{"compound": "TiMo", "space_group": "Pm-3m", "method": "r2SCAN", "mass per unit volume [g/cm³]": 7.62, "energy above the lowest-energy combination of other phases [meV per atom]": 86, "cohesive energy E_c [eV atom⁻¹]": 5.16, "electronic DOS g(E_F) [per eV per atom]": 1.81}
{"compound": "Sm2CuCoO6", "space_group": "R-3", "method": "r2SCAN", "mass per unit volume [g/cm³]": 7.97, "energy above the lowest-energy combination of other phases [meV per atom]": 11}
{"compound": "BaCaBi", "space_group": "I4/mmm", "method": "r2SCAN+rVV10", "mass per unit volume [g/cm³]": 5.50, "energy above the lowest-energy combination of other phases [meV per atom]": -56, "cohesive energy E_c [eV atom⁻¹]": 3.38, "electronic DOS g(E_F) [per eV per atom]": 0.13}
{"compound": "MgSb2Te4", "space_group": "R-3m", "method": "r2SCAN", "mass per unit volume [g/cm³]": 5.72, "energy above the lowest-energy combination of other phases [meV per atom]": 22, "cohesive energy E_c [eV atom⁻¹]": 2.64}
{"compound": "Ga4GeSiTe2", "space_group": "I-4", "method": "r2SCAN", "mass per unit volume [g/cm³]": 5.04, "energy above the lowest-energy combination of other phases [meV per atom]": 13, "cohesive energy E_c [eV atom⁻¹]": 3.28}
{"compound": "Na24BeTe7F12", "space_group": "P3m1", "method": "r2SCAN", "mass per unit volume [g/cm³]": 3.35, "energy above the lowest-energy combination of other phases [meV per atom]": 8, "cohesive energy E_c [eV atom⁻¹]": 3.40}
{"compound": "K2Ra", "space_group": "P63/mmc", "method": "r2SCAN", "mass per unit volume [g/cm³]": 2.24, "energy above the lowest-energy combination of other phases [meV per atom]": 72, "cohesive energy E_c [eV atom⁻¹]": 0.98, "electronic DOS g(E_F) [per eV per atom]": 0.85}
{"compound": "LuSeCl", "space_group": "P21/m", "method": "PBE", "mass per unit volume [g/cm³]": 4.75, "energy above the lowest-energy combination of other phases [meV per atom]": 73, "cohesive energy E_c [eV atom⁻¹]": 4.69}
{"compound": "KNa3Cl4", "space_group": "Pm-3m", "method": "r2SCAN+rVV10", "mass per unit volume [g/cm³]": 2.14, "energy above the lowest-energy combination of other phases [meV per atom]": 48, "cohesive energy E_c [eV atom⁻¹]": 3.33}
{"compound": "BeAs", "space_group": "P4/nmm", "method": "r2SCAN+rVV10", "mass per unit volume [g/cm³]": 4.09, "cohesive energy E_c [eV atom⁻¹]": 3.39, "electronic DOS g(E_F) [per eV per atom]": 0.23}
{"compound": "SrAu2Si2", "space_group": "I4/mmm", "method": "PBEsol", "mass per unit volume [g/cm³]": 9.21, "electronic DOS g(E_F) [per eV per atom]": 0.31}
{"compound": "HgTaS2", "space_group": "P63/mmc", "method": "r2SCAN+rVV10", "mass per unit volume [g/cm³]": 8.63, "energy above the lowest-energy combination of other phases [meV per atom]": 34, "cohesive energy E_c [eV atom⁻¹]": 4.70, "electronic DOS g(E_F) [per eV per atom]": 0.47}
{"compound": "AsP", "space_group": "R3m", "method": "r2SCAN", "mass per unit volume [g/cm³]": 3.33, "cohesive energy E_c [eV atom⁻¹]": 3.07}
{"compound": "beta1-Ni3Si", "method": "r2SCAN", "mass per unit volume [g/cm³]": 8.15, "energy above the lowest-energy combination of other phases [meV per atom]": -19, "cohesive energy E_c [eV atom⁻¹]": 5.09, "electronic DOS g(E_F) [per eV per atom]": 0.51, "experiment": "density = 7.87 g/cm³"}
{"compound": "CdHfO3", "space_group": "Cmcm", "method": "PBE", "mass per unit volume [g/cm³]": 8.89, "energy above the lowest-energy combination of other phases [meV per atom]": 113, "cohesive energy E_c [eV atom⁻¹]": 5.67}
{"compound": "Li2AgSb", "space_group": "Fm-3m", "method": "HSE06", "mass per unit volume [g/cm³]": 5.75, "energy above the lowest-energy combination of other phases [meV per atom]": 60}
{"compound": "TmIr3B2", "space_group": "P6/mmm", "method": "r2SCAN", "mass per unit volume [g/cm³]": 16.10, "energy above the lowest-energy combination of other phases [meV per atom]": 5, "electronic DOS g(E_F) [per eV per atom]": 0.30}
{"compound": "In3CrO6", "space_group": "P1", "method": "r2SCAN+U", "mass per unit volume [g/cm³]": 6.64}
{"compound": "Ca2Cu12Al5", "space_group": "R-3m", "method": "r2SCAN", "mass per unit volume [g/cm³]": 5.90, "energy above the lowest-energy combination of other phases [meV per atom]": 52, "cohesive energy E_c [eV atom⁻¹]": 3.83, "electronic DOS g(E_F) [per eV per atom]": 0.26}
{"compound": "KAlBr4", "space_group": "I41/a", "method": "r2SCAN", "mass per unit volume [g/cm³]": 3.14, "energy above the lowest-energy combination of other phases [meV per atom]": 21, "cohesive energy E_c [eV atom⁻¹]": 3.20}
{"compound": "NaTlBi2", "space_group": "I4/mmm", "method": "r2SCAN+rVV10", "mass per unit volume [g/cm³]": 9.08, "cohesive energy E_c [eV atom⁻¹]": 2.33, "electronic DOS g(E_F) [per eV per atom]": 0.365}
{"compound": "LiIn2Te3I", "space_group": "Cm", "method": "r2SCAN+rVV10", "mass per unit volume [g/cm³]": 4.98, "energy above the lowest-energy combination of other phases [meV per atom]": 33, "cohesive energy E_c [eV atom⁻¹]": 2.92}
{"compound": "Hg3Ga", "space_group": "Pm-3m", "method": "r2SCAN", "mass per unit volume [g/cm³]": 11.61, "electronic DOS g(E_F) [per eV per atom]": 0.285}
{"compound": "CaPd2H", "space_group": "I4/mmm", "method": "r2SCAN", "mass per unit volume [g/cm³]": 7.04, "cohesive energy E_c [eV atom⁻¹]": 3.65, "electronic DOS g(E_F) [per eV per atom]": 0.301}